CdPbSSe in R3m, rhombohedral by r2SCAN → theoretical smallest direct gap 1.298 eV
ordered In0.25Ga0.75Te0.375Se0.625 in P3m1, trigonal, at 1 GPa by vdW-DF-cx → volume 27.6 Å³/atom